DFT results

PBE0-D3(BJ) on r²SCAN+rVV10 geometries predicts that one HF molecule in a-SiOₓ (x = 1.75, Si₄₀O₇₀ model) (most stable site in a single supercell, center 2.54 Å from the nearest unperturbed host atom, shortest guest–host distance d(H–O) = 1.63 Å) (remark: not checked against measurements; the glass is a bond-switching model) has a solution energy (from the free gas, negative if bound) of -0.40 eV.
RPBE on r²SCAN geometries predicts that a Sn-on-Al substitution in AlTi₂C [P6₃/mmc] (remark: not checked against measurements) has a solution energy (against bulk Sn and bulk Al) of -0.44 eV.
DFT (r2SCAN) predicts that a Cd-on-Al substitution in AlMo₃ [Pm3̄n] (chemical potentials bounded by the elemental phases or spontaneous vacancy formation, competing compounds not considered) (remark: not checked against measurements) has a solution energy (Mo-rich, Cd from bulk Cd) of 1.37 eV and a solution energy (Al-rich, Cd from bulk Cd) of 2.39 eV.
optB86b-vdW on r²SCAN geometries predicts that Bi on Si's site in ZrSi2 [Cmcm] (the lowest of the inequivalent sites) (remark: not checked against measurements) has a solution energy (against bulk Bi and bulk Si) of 1.83 eV.
optB86b-vdW on r²SCAN geometries gives Ti on V's site in VN [P-6m2] (rich limits set by the pure elements or spontaneous vacancies, ignoring other compounds) (remark: not checked against measurements) a solution energy (V-rich, Ti from bulk Ti) of -0.27 eV and a solution energy (N-rich, Ti from bulk Ti) of -3.01 eV.
optB86b-vdW on r²SCAN geometries gives a La-on-Co substitution in cobalt disilicide [Fm3̄m] (chemical potentials bounded by the elemental phases or spontaneous vacancy formation, competing compounds not considered) (remark: not checked against measurements) a solution energy (Co-rich, La from bulk La) of 4.92 eV and a solution energy (Si-rich, La from bulk La) of 3.57 eV.
optB86b-vdW on r²SCAN geometries predicts that Rh on Ir's site in IrAl [Pm-3m] (remark: not checked against measurements) has a solution energy (against bulk Rh and bulk Ir) of -0.31 eV.
RPBE on r²SCAN geometries predicts that a Sn-on-Si substitution in niobium disilicide [P6₂22] (remark: not checked against measurements) has a solution energy (against bulk Sn and bulk Si) of 1.54 eV.